rhombohedral CaGa2PbO6 in R-3, #148, at p = 3 GPa | GLLB-SC | calculated smallest direct gap: 4.557 eV